Simulation summary

A sheet of BiSbTe<sub>3</sub> (uniaxial strain ε<sub>yy</sub> = +1.5%, y in-plane and ⊥ shortest lattice vector) was studied in TPSS, where its VBM depth below vacuum equals 5.18 eV. GeNiSi (F-43m, No. 216) (fixed CoNiSi cell) was studied in WC, where its net magnetic moment μ equals 0.00 Bohr magnetons per atom. Within DFT (r2SCAN), ordered Ge<sub>0.25</sub>Si<sub>0.75</sub>O<sub>2</sub> (C2/m, No. 12) is found to have a lowest zone-centre optic mode frequency (negative when imaginary) of 215.4 1/cm, a direction-averaged optical dielectric constant of 3.427 and a direction-averaged n(0) of 1.851. Mg2STe (P4/mmm) was studied in DFT-PBE (remark: doubtful), where its hole effective mass m<sub>h</sub>* harmonically averaged over directions equals 0.359 mₑ. Pb<sub>2</sub>NbSnO<sub>6</sub> (I4/m, No. 87) (fixed Ba<sub>2</sub>NbSnO<sub>6</sub> cell) was studied in WC, where its density of states N(E) averaged over approximately E<sub>F</sub> ± 0.2 eV equals 0.160 states/eV per atom. Cd<sub>6</sub>S<sub>3</sub>Se<sub>2</sub>Te (P31m, No. 157) (+3% [1-100] uniaxial strain) was studied in DFT-PBE, where its lattice constant a equals 7.656 Å, its c-axis length equals 7.043 Å, its density equals 5.017 g/cm^3, its average distance from each atom to its closest neighbor equals 2.617 Å, its shortest Cd–X distance (X in the first shell) equals 2.573 Å and its distance from Cd to its farthest first-shell neighbor equals 2.849 Å. Al2SeS (P-6m2) was studied in PBE+D3(BJ) (remark: without LO-TO splitting), where its highest optical phonon frequency at Γ equals 484 1/cm. HfSnO<sub>4</sub> (Cmmm, No. 65) (+1.2% [001] uniaxial strain) was studied in DFT-PBEsol, where its distance from Sn to its farthest first-shell neighbor equals 2.090 Å and its average Poisson strain equals -0.398 %.